formula; case; method; remark; result
α-cristobalite SiO2(101) with 4.9 single silanols per nm²; "band of the Si-O stretch of OH bonded to Si (mixed with the motion of the slab's own bonds; bend of OH bonded to Si; 5 modes per cell) at the reacting site before the step O-Ru(C5H5)* + HCOOH → O-Ru(O2CH)* + CpH (earlier: RuCp2 binds at O-H and loses Cp as CpH), 1.6 nm² cell"; PBEsol; such values missed their lab check in r2SCAN+rVV10; harmonic wavenumber (intensity-weighted mean) 902 cm-1
amorphous InGaO_x (In/Ga = 1/1); "In atom (bonded to 5 O and 1 H; to 6 O without the defect; 2.01 Å from the defect) at an O vacancy holding one H (charge -1; as H on metal; the missing O was bonded to 3 In and 1 Ga; nearest metals Ga at 1.7 Å, In at 2.0 Å, In at 2.4 Å, In at 2.7 Å and In at 2.9 Å)"; r2SCAN; "such values missed their lab check, which had only other elements; a learned potential made the glass; the structure isn't a minimum in HSE06; it may ionize in a larger cell; metals trap two of the electrons, and in HSE06 such forms are almost never as stable as charge +1"; "quadrupole coupling C_Q of ¹¹⁵In 114 MHz; field-gradient asymmetry η 0.23"
amorphous InGaO_x (In/Ga = 2/1); In atom (bonded to 6 O at 2.11 to 2.26 Å), defect-free, quenched sample 3; r2SCAN; "such values missed their lab check, which had only other elements; a learned potential made the glass"; "quadrupole coupling C_Q of ¹¹⁵In 149 MHz; field-gradient asymmetry η 0.73"
polar orthorhombic (Pca21) ZrO2 with Ba on 6.25% of the cation sites and compensating vacancies on 3.12% of the O sites; clamped to the polar phase's (001) plane at 0% biaxial strain, in its own lowest orientation, one quasi-random Zr30Ba2O62 cell; LDA; not checked against measurements; energy relative to the polar Pca21 film 0.0 meV per formula unit